Calculated properties

formula, space group, experiment, functional, theoretical electronic band gap [eV]
tetragonal WO3, P4/nmm, WO3 (P21/c): band gap = 2.62 eV, DFT (PBEsol), 0.5